Cs2NbO4H (Cmc2_1); r2SCAN; nearest neighbours (O–H): 1.20 Å; nearest neighbours (Nb–O): 1.82 Å; nearest neighbours (Cs–O): 2.90 Å
Sr2RhZn3Ge4 (P-4m2); r2SCAN; nearest neighbours (Rh–Ge): 2.53 Å; nearest neighbours (Zn–Ge): 2.53 Å; nearest neighbours (Sr–Zn): 3.33 Å
Ta5Co8 (R-3m); r2SCAN; nearest neighbours (Co–Co): 2.30 Å; nearest neighbours (Ta–Co): 2.45 Å
Yb2Zr4O11 (Cm); r2SCAN; nearest neighbours (Zr–O): 2.09 Å; nearest neighbours (Yb–O): 2.18 Å
Rb3PaU2S6 (C2/m); r2SCAN+rVV10; nearest neighbours (Pa–S): 2.78 Å; nearest neighbours (U–S): 2.83 Å; nearest neighbours (Rb–S): 3.28 Å
TlCeCoF6 (P-31c); r2SCAN+U; nearest neighbours (Co–F): 2.06 Å; nearest neighbours (Ce–F): 2.32 Å; nearest neighbours (Tl–F): 2.78 Å
Rb4CuAgP2 (C2/m); r2SCAN+rVV10; nearest neighbours (Cu–P): 2.23 Å; nearest neighbours (Ag–P): 2.44 Å; nearest neighbours (Rb–P): 3.47 Å
VFe2Ir5 (Fmm2); r2SCAN; nearest neighbours (Fe–Ir): 2.61 Å; nearest neighbours (Ir–Ir): 2.63 Å; nearest neighbours (V–Ir): 2.63 Å
Zr2BiAs (R3m); r2SCAN; nearest neighbours (Zr–As): 2.67 Å; nearest neighbours (Zr–Bi): 3.03 Å
Ce2UPu3N6 (C2/m); r2SCAN; nearest neighbours (U–N): 2.32 Å; nearest neighbours (Pu–N): 2.49 Å; nearest neighbours (Ce–N): 2.51 Å
Rb2PrSmSe4 (P2/m); r2SCAN+rVV10; nearest neighbours (Sm–Se): 2.94 Å; nearest neighbours (Pr–Se): 2.99 Å; nearest neighbours (Rb–Se): 3.41 Å
SrP2TeO8 (P21/c); r2SCAN; nearest neighbours (P–O): 1.49 Å; nearest neighbours (Te–O): 1.92 Å; nearest neighbours (Sr–O): 2.51 Å
Li3Pm2TmSe6 (C2/m); r2SCAN; nearest neighbours (Li–Se): 2.80 Å; nearest neighbours (Tm–Se): 2.83 Å; nearest neighbours (Pm–Se): 2.92 Å
Am2Ge (P-62m); r2SCAN; nearest neighbours (Am–Ge): 2.98 Å
LaIrPdGa2 (P4/nmm); r2SCAN; nearest neighbours (Ir–Ga): 2.46 Å; nearest neighbours (Pd–Ga): 2.53 Å; nearest neighbours (La–Ga): 3.30 Å
quadruple perovskite Cu3Mn4ThO12; r2SCAN+U; nearest neighbours (Mn–O): 1.95 Å; nearest neighbours (Cu–O): 1.97 Å; nearest neighbours (Th–O): 2.55 Å
CaBiPuO6 (P-31c); r2SCAN; nearest neighbours (Pu–O): 2.01 Å; nearest neighbours (Bi–O): 2.34 Å; nearest neighbours (Ca–O): 2.42 Å
SrAg10Zn2 (Fmmm); r2SCAN; nearest neighbours (Ag–Zn): 2.68 Å; nearest neighbours (Ag–Ag): 2.69 Å; nearest neighbours (Sr–Ag): 3.34 Å
La4RhPTe2 (P2/m); r2SCAN+rVV10; nearest neighbours (La–Rh): 2.85 Å; nearest neighbours (La–P): 2.96 Å; nearest neighbours (La–Te): 3.25 Å
CsK2BS3 (Pmmn); r2SCAN+rVV10; nearest neighbours (B–S): 1.82 Å; nearest neighbours (K–S): 3.06 Å; nearest neighbours (Cs–S): 3.61 Å
CaAu (Cmcm); r2SCAN; nearest neighbours (Au–Au): 2.90 Å; nearest neighbours (Ca–Au): 3.09 Å
MgCdCl4 (C2/m); r2SCAN+rVV10; nearest neighbours (Mg–Cl): 2.51 Å; nearest neighbours (Cd–Cl): 2.62 Å
PdAuZn2 (Pmma); r2SCAN; nearest neighbours (Pd–Zn): 2.60 Å; nearest neighbours (Au–Zn): 2.67 Å
Fe7Ge3 (C2/m); r2SCAN; nearest neighbours (Fe–Ge): 2.51 Å